Calculated properties

We ran GGA-PBEsol on NaAgTa2N4 in C2, monoclinic (I-4 atomic arrangement) (remark: doubtful: it relaxed to a cell whose proportions differ from the given one's by over 8%) and found that its atomic volume is 14.8 Å3/atom.

We ran HSE06 on HfCoCu4 in F-43m, cubic (remark: doubtful) and found that its atomic volume is 13.6 Å3/atom.